First-principles data

ScLiSn (space group F4̄3m, #216), Sn_Sc⁰ defect, 24-atom supercell, referenced to the pure elements by PET-MAD-S 1.6 (machine-learned potential) => defect formation energy 1.65 eV